Computed values

r2SCAN+rVV10 gives C12H10Br4Hg2N4 [P-1] a gap slope with pressure of -97.1 meV/GPa, a calculated gap slope with log volume of 1.07 eV, a calculated least direct gap slope with log volume of 0.70 eV and a hydrostatic bulk modulus of 11.0 GPa.
r²SCAN predicts that In₂Zn₃BaO₇ [P6₃mc, No. 186] has a gap slope with pressure of 27.2 meV/GPa, a calculated gap slope with log volume of -3.40 eV, a calculated least direct gap slope with log volume of -3.40 eV and a hydrostatic bulk modulus of 125 GPa.
r2SCAN+U predicts that V₂TaO₆ [P1, No. 1] has a gap slope with pressure of -21.8 meV/GPa, a calculated gap slope with log volume of 3.35 eV, a calculated least direct gap slope with log volume of 3.40 eV, a log moment slope with log volume of 0.28 and a hydrostatic bulk modulus of 153 GPa.
r2SCAN+rVV10 gives BaCsPS₄ [Pnma, No. 62] a gap slope with pressure of -56.7 meV/GPa, a calculated gap slope with log volume of 1.47 eV, a calculated least direct gap slope with log volume of 1.44 eV and a hydrostatic bulk modulus of 25.9 GPa.
r²SCAN gives BeHgSe₂ [Pna2₁, No. 33] a gap slope with pressure of 46.7 meV/GPa, a calculated gap slope with log volume of -2.94 eV, a calculated least direct gap slope with log volume of -2.94 eV and a hydrostatic bulk modulus of 63.0 GPa.
r2SCAN+rVV10 predicts that C6H4ClCu2N5 [Cc] has a gap slope with pressure of -19.6 meV/GPa, a calculated gap slope with log volume of 0.52 eV, a calculated least direct gap slope with log volume of 0.42 eV and a hydrostatic bulk modulus of 26.6 GPa.
r²SCAN predicts that ZnP4O11 [P-1] has a gap slope with pressure of 10.5 meV/GPa, a calculated gap slope with log volume of -0.37 eV, a calculated least direct gap slope with log volume of -0.15 eV and a hydrostatic bulk modulus of 35.6 GPa.
r²SCAN predicts that Cd₂Cs₃F₇ [I4/mmm, No. 139] has a gap slope with pressure of 33.2 meV/GPa, a calculated gap slope with log volume of -1.54 eV, a calculated least direct gap slope with log volume of -4.96 eV and a hydrostatic bulk modulus of 46.4 GPa.
r2SCAN+rVV10 predicts that C₁₄H₁₆N₂O₆Zn [P1̄, No. 2] has a gap slope with pressure of -25.3 meV/GPa, a calculated gap slope with log volume of 0.32 eV, a calculated least direct gap slope with log volume of 0.12 eV and a hydrostatic bulk modulus of 12.6 GPa.
r²SCAN gives AgIrTeO6 [P-31c] a gap slope with pressure of -21.3 meV/GPa, a calculated gap slope with log volume of 1.36 eV, a calculated least direct gap slope with log volume of 1.64 eV, a log moment slope with log volume of 1.71 and a hydrostatic bulk modulus of 63.9 GPa.
r²SCAN predicts that arsenopyrite-type RuSbTe has a gap slope with pressure of 9.9 meV/GPa, a calculated gap slope with log volume of -1.16 eV, a calculated least direct gap slope with log volume of -0.86 eV and a hydrostatic bulk modulus of 118 GPa.
r2SCAN+rVV10 gives C₆H₆ClCuNO₃ [P1̄, No. 2] a gap slope with pressure of -195 meV/GPa, a calculated gap slope with log volume of 3.13 eV, a calculated least direct gap slope with log volume of 3.14 eV, a log moment slope with log volume of 0.16 and a hydrostatic bulk modulus of 16.1 GPa.
r2SCAN+rVV10 gives Cs4Bi2CdCl12 [R-3m] a gap slope with pressure of -62.2 meV/GPa, a calculated gap slope with log volume of 1.22 eV and a hydrostatic bulk modulus of 19.6 GPa.
r2SCAN+U+rVV10 predicts that CuCoF6 [C2/m] has a gap slope with pressure of 4.7 meV/GPa, a calculated gap slope with log volume of -0.19 eV, a calculated least direct gap slope with log volume of -0.32 eV, a log moment slope with log volume of 0.02 and a hydrostatic bulk modulus of 39.8 GPa.
r2SCAN+rVV10 predicts that MnTb₇I₁₂ [R3̄, No. 148] (remark: 4f levels left out; 4f moments left out) has a gap slope with pressure of -98.3 meV/GPa, a calculated gap slope with log volume of 2.16 eV, a calculated least direct gap slope with log volume of 2.23 eV, a log moment slope with log volume of 0.31 and a hydrostatic bulk modulus of 22.0 GPa.
r²SCAN predicts that Sr2InAlO5 [Cmc21] has a gap slope with pressure of 52.0 meV/GPa, a calculated gap slope with log volume of -4.01 eV, a calculated least direct gap slope with log volume of -4.01 eV and a hydrostatic bulk modulus of 77.1 GPa.